First-principles data

HSE06 with spin–orbit coupling predicts that the In-for-Si substitution in layer 1 of a-Ti$_{0.50}$Si$_{0.50}$/Si interface sample 3 (site 3, NN: 4 Ti + 3 Si) has a segregation energy ΔE$_{seg}$ vs. bulk of -1.39 eV and a change in n-type Schottky barrier height of 0.139 eV.

r2SCAN gives a (10-14) grain boundary in Ru a grain boundary energy of 1.827 J m⁻², an excess volume per unit area of 0.202 Å and an area-specific resistance (ASR) of 0.594 fΩ m².

r2SCAN predicts that a Σ19(116) grain boundary in Mo with S in hole 1 and O in hole 2 and N for its tight atom has an excess volume per unit area of 1.12 Å and an area-specific resistance (ASR) of 1.430 fΩ m².

r2SCAN gives As_Si at the a-Ti$_{0.33}$(Si,Ge)0.67/Si$_{0.5}$Ge$_{0.5}$ contact (sample 2, plane 1, site 1, neighbours: 2 Ge, 2 Si) a ΔV (doped − undoped) of 2.00 Å3, an energy remaining after the dopant is removed of 0.00072 eV and a magnitude of the residual volume change after removing the dopant of 0.11 Å3.

PET-MAD (a learned potential, grain ang: 20, relaxed ang: 14) predicts that Cu Σ5(210) GB + C_i (site 2, ×2 cell) has an energy of segregation per defect of -0.65 eV, a grain boundary energy of 0.62 J m⁻² and an excess volume per unit area of 0.535 Å.

r2SCAN predicts that a substitutional phosphorus dopant at the amorphous-Ti$_{0.50}$Si$_{0.50}$-on-Si contact (wide sample 9, atomic layer 1, Si site 2, neighbouring atoms: 1 Ti and 4 Si) has a ΔV (doped − undoped) of -4.70 Å3, an energy remaining after the dopant is removed of 0.00083 eV and a magnitude of the residual volume change after removing the dopant of 0.16 Å3.

r²SCAN (VASP, hop ceiling: 0.2) predicts that O-covered Rh(111) prepared by dosing 530 L of O$_{2}$ at 300 K has a differential adsorption energy of atomic oxygen at the coverage reached of -1.55 eV and a mean E$_{ad}$ of atomic oxygen of -1.85 eV.

HSE06 with spin–orbit coupling gives Se_Si at the a-Ti$_{0.50}$(Si,Ge)0.50/Si$_{0.5}$Ge$_{0.5}$ contact (sample 13, plane 4, site 2, neighbours: 2 Ge, 2 Si) a segregation energy ΔE$_{seg}$ vs. bulk of -1.51 eV and a change in n-type Schottky barrier height of -0.790 eV.

LDA (Quantum ESPRESSO, on a learned potential's structure, mesh ang: 32) gives the Mo Σ3(110) twist GB with substitutional S at the open site an energy of segregation per defect of -0.71 eV and a grain boundary energy of 0.1 J m⁻².

HSE06 (CP2K, on relaxed structures) gives the Si diffusion step along the Si(I)-O-Si(IV) bridge at the Si(110)-SiO$_{2}$ boundary (structure A, across 28, 150° Si-O-Si angle) an E$_{m}$ of 2.41 eV.

r²SCAN (our DFT code, on a learned potential's structure, mesh ang: 32, spin orbit: True) predicts that the S-doped Ir Σ5(210) GB (interstitial site 1) has an energy of segregation per defect of -1.66 eV and a grain boundary energy of 0.0400 J m⁻².

HSE06 (CP2K, on relaxed structures, arrangements: 3, mesh: 1) gives boron moving along the Si(0)–Si(II)–O route at the model A (001) Si–SiO$_{2}$ interface (entry 47, 2.36 Å Si–Si bond, 147° Si–O–Si angle, total charge +1) a formation energy E$_{f}$ with respect to the atom in crystalline silicon and a host of the same charge of 1.87 eV.

r2SCAN gives a Σ17(530) grain boundary in Mo with its roomy atom taken out and its tight atom taken out an energy of segregation per defect of -2.09 eV, a grain boundary energy of 3.108 J m⁻² and an excess volume per unit area of 0.287 Å.

r²SCAN (VASP, relaxed) gives Sn for Si in plane 1 (site 1, with 2 Ti and 5 Si as neighbours) at a contact of amorphous Ti0.62Si0.38 on Si, sample 2 a segregation energy ΔE$_{seg}$ vs. bulk of -0.03 eV, a change in n-type Schottky barrier height of -0.006 eV and a ΔV (doped − undoped) of 16.5 Å3.

r²SCAN (VASP, unrelaxed, k points: 2, spin orbit: False) gives In substituting for Ge in plane 4 (site 3, 2 Ge and 2 Si neighbors) at the a-Ti$_{0.50}$(Si,Ge)0.50/Si$_{0.5}$Ge$_{0.5}$ interface, sample 10 a segregation energy ΔE$_{seg}$ vs. bulk of -0.28 eV and a change in n-type Schottky barrier height of 0.603 eV.

the mean of r²SCAN and BEEF-vdW predicts that a -3%-strained titanium (0001) surface with adsorbed O atoms has an O adsorption energy at 1/4 ML coverage of -6.02 eV, a differential E$_{ad}$ of O (θ from 1/4 to 1/2 ML) of -5.54 eV, an O adsorption energy (θ = 1/2 → 1 ML) of -4.69 eV, a work-function change Δφ at 1/4 monolayer of -0.18 eV, a perpendicular stretch frequency ν$_{⊥}$ of O adatoms at 1/4 ML of 469 cm^-1 and an energy of surface–subsurface layer interchange in the presence of chemisorbed O of 0.00 eV atom⁻¹.

HSE06 (VASP, on a learned potential's structure, coarse mesh) gives the rhodium Σ19(331) boundary with O incorporated interstitially at position no. 1 an energy of segregation per defect of -1.20 eV.

r²SCAN (VASP, unrelaxed, k points: 2, spin: False) gives the P-doped a-Co$_{0.50}$Si$_{0.50}$/Si contact (sample 1, dopant on Si site 2 in the film, coordination 4 Co + 2 Si) a segregation energy ΔE$_{seg}$ vs. bulk of -0.12 eV and a change in n-type Schottky barrier height of -0.04 eV.

r²SCAN (our DFT code, unrelaxed, k points: 4) predicts that the C-on-Si defect in atomic layer 3 (site 2, next to 4 Si atoms) of the Si/amorphous Ti$_{0.50}$Si$_{0.50}$ junction, sample 26 has a segregation energy ΔE$_{seg}$ vs. bulk of -0.08 eV and a change in n-type Schottky barrier height of 0.154 eV.

LDA (VASP, on a learned potential's structure, grain ang: 16, relaxed ang: 10) gives the Mo Σ5(310) grain boundary with substitutional C at the tight site an energy of segregation per defect of -2.54 eV.

HSE06 predicts that one nitrogen atom moving along the C-O-Si⁴⁺ linkage (one Si⁴⁺ replaced by C) in the amorphous SiO$_{2}$ network (model A, across 2, 123° Si-O-Si angle) has a formation energy referenced to the atom in crystalline Si of 1.47 eV.

HSE06 (VASP, unrelaxed, k points: 2) gives sample 2 of the Si$_{0.5}$Ge$_{0.5}$/amorphous Ti$_{0.33}$(Si,Ge)0.67 junction with Si replaced by Ga at site 2 of plane 1 (neighbour shell of 1 Ti, 2 Ge and 2 Si) a segregation energy ΔE$_{seg}$ vs. bulk of -0.46 eV and a change in n-type Schottky barrier height of 0.209 eV.

RPA (VASP, free layers: 2, layers: 4) predicts that a +3%-strained iron (110) surface with adsorbed O atoms has an O adsorption energy at 1/4 ML coverage of -3.19 eV.

the mean of r²SCAN and BEEF-vdW gives O-covered Pt(111) prepared by dosing 3 L of O$_{2}$ at 350 K (remark: a saddle wasn't confirmed) a differential adsorption energy of atomic oxygen at the coverage reached of -1.08 eV and a mean E$_{ad}$ of atomic oxygen of -1.08 eV.